Calculated properties

## near-interfacial O_i defect in an a-HfO2/a-InGaZn4O7 stack, d = 2.4 Å from interface 1 into a-HfO2, first shell: 3 Hf / 1 O (charge +2), 4 Hf (charge -2)
HISS results
remark: one site in one model; includes a wider rearrangement of the stack; the defect moves or rebonds away from this site; not converged with the cell's size; the same calculation in HSE06 missed its lab check
effective electron correlation energy, U_eff, of the defect in charge state -1: -1.91 eV

## ZrSiO4 (space group I41/amd), Y on Zr's site, charge 0, spin 1/2, about C1 symmetry, nucleus: O with 1 Si at 1.60 Å, 1 Zr at 2.16 Å and 1 Y at 2.37 Å, 2.46 Å from the atom with the most spin
DD-PBE0 on HSE06 geometries results
remark: the defect's images may have set the spin's place
¹⁷O isotropic hyperfine coupling constant: -3.73 MHz
uniaxial hyperfine constant b of the oxygen-17 nucleus (A∥ = a + 2b): -12.7 MHz
¹⁷O quadrupolar coupling constant C_Q: 3.55 MHz
N↑ − N↓ in the atom's Voronoi cell: 0.070 electrons

## hydroxyl-covered hexagonal La2O3(0001) bearing 10.0 OH groups per square nanometer, Al atom (in CH3Al; bonded to C, and to 3 O of the surface) of the adsorbed product of the step O-H* + O-AlMe2* → (O)2AlMe* + CH4 (earlier: AlMe3 monomer binds at O-H and loses Me as CH4), adsorbate coverage of 0.83 per nm²
r²SCAN on r²SCAN+rVV10 geometries results
remark: one of several forms of this termination; the surface is metastable, as it has a lower form; the product may have lower forms; a little less sure, as it converged slowly
Bader charge of Al with the core hole (hole charge included): 2.72 e
Bader electrons gained by the adsorbate upon core-hole creation (overestimates the charge transfer): 0.41

## the gas-phase protolysis Zn(C2H5)2 + (CH3)3CNH2 → Zn((CH3)3CNH)(C2H5) + C2H6
transition-state theory with Eckart tunneling on PBE0-D3(BJ)//ωB97X-D3(BJ) results
remark: the same calculation in ωB97M-V missed its lab check on rates
log10 k at 100 °C (high-pressure limit, k in cm³ molecule⁻¹ s⁻¹): -25.7
log10 k at 200 °C (high-pressure limit, k in cm³ molecule⁻¹ s⁻¹): -23.7
log10 k at 300 °C (high-pressure limit, k in cm³ molecule⁻¹ s⁻¹): -22.3
log10 k at 400 °C (high-pressure limit, k in cm³ molecule⁻¹ s⁻¹): -21.3

## nickel (space group Fm-3m), unsupported 0.73-nm-thick nanosheet with (110) faces, made, 6-atomic-layer film with current flowing along [001] at 300 K
RPBE on rescaled PBEsol geometries results
remark: not checked against measurements
ballistic Landauer conductance per unit width at μ − E_F = -0.2 eV: 10.4 G₀/nm
ballistic Landauer conductance per unit width at μ − E_F = -0.1 eV: 11.5 G₀/nm
ballistic Landauer conductance per unit width at μ − E_F = +0.1 eV: 12.8 G₀/nm
ballistic Landauer conductance per unit width at μ − E_F = +0.2 eV: 11.6 G₀/nm

## Ga vacancy near the GaAs(110)/HfO2 interface, 3.3 Å into the GaAs from interface 2, the lower (110) face of GaAs against HfO2, at a site bonded to 4 As, Fermi level at the VBM of GaAs, against α-Ga
HISS results
remark: one site in one model; a hybrid's energy for a metal is a doubtful reference; not checked against measurements
formation energy, charge state 0: 4.21 eV
formation energy, charge state -2: 4.95 eV
formation energy, charge state -3: 5.81 eV

## SiO2 on Si(001), O atom (bonded to 2 Si at 1.62 Å with an angle of 131°; 3.7 Å from the defect's centre; 2.9 Å into the amorphous SiO2 from the interface) at a Si dangling bond (backed by three Si, a model of the Pb1 centre) with added F (charge 0; at the interface) in a stack
PBEsol ΔSCF on HSE06 geometries results
remark: atoms' shifts narrowly missed their lab check; one small model of the interface
change in the same atom's O 1s binding energy on introducing the defect: -0.08 eV
O 1s ΔBE, initial-state part (with defect minus without, same atom): -0.11 eV
final-state component of the O 1s CLS vs. the same atom in the defect-free cell: 0.03 eV

## tetragonal P4mm PbZr0.5Ti0.5O3(001) slab between two TiC(001) contacts held at the same potential, 16 cation planes thick, ending in (Zr,Ti)O2 below and PbO above, ordered alloy, rock-salt TiC strained to fit the film, abrupt single-domain model, polarized toward the top interface, planes counted from the interface that the polarization points away from
r²SCAN+rVV10 results
remark: not checked against measurements; the electrode is strained by up to 7.7%
g(E_F) for cation layer 7: 5.7e-07 per eV per cation
g(E_F) for cation layer 8: 3.5e-06 per eV per cation
g(E_F) for cation layer 9: 1.2e-05 per eV per cation
g(E_F) for cation layer 10: 6.2e-05 per eV per cation
g(E_F) for cation layer 11: 0.00060 per eV per cation
g(E_F) for cation layer 12: 0.0014 per eV per cation

## HfZrO4 (space group Cmmm), Pd on Zr's site
HSE06 hybrid DFT results
remark: a charge may not be stable
luminescence band width at 300 K for capture of an electron by the defect with charge -1: 0.79 eV

## theta-aluminum oxide (space group C2/m), gallium-nitrogen pair (Ga(Al)–N(O)), lowest-energy structure taken separately for each charge
DD-r²SCAN results
remark: its two charges lie on unlike sites or axes; not checked against measurements
acceptor ionization energy (0/1-): 3.92 eV
pressure coefficient of ε(0/-1) − E_V: 7 meV/GPa
d(E_C − E_T)/dp, 0/-1 level: 38 meV/GPa

## Sb at the [-111] Σ13 (431) symmetric tilt grain boundary in bcc Mo, A = 1.01 nm² per solute
r2SCAN meta-GGA results
remark: not checked against measurements
FS segregation energy with the solute in its most stable site on either fracture surface, substitutional site in bulk Mo as zero (negative = bound): -3.33 eV

## non-crystalline In–Ga–Zn oxide with [In]:[Ga]:[Zn] = 1:1:4, O atom (bonded to 2 Ga and 1 Zn; 3.13 Å from the defect) at interstitial H (charge -1; as a hydroxyl; nearest metals Zn at 2.4 Å, Ga at 2.6 Å, Zn at 2.6 Å, Ga at 2.7 Å and Zn at 2.8 Å)
r2SCAN meta-GGA results
remark: such values missed their lab check; a learned potential made the glass; the structure isn't a minimum in HSE06; it may ionize in a larger cell; metals trap two of the electrons, and in HSE06 such forms are almost never as stable as charge +1; includes a lasting rearrangement of the glass
C_Q(¹⁷O): 5.97 MHz
asymmetry parameter η of the electric field gradient tensor: 0.12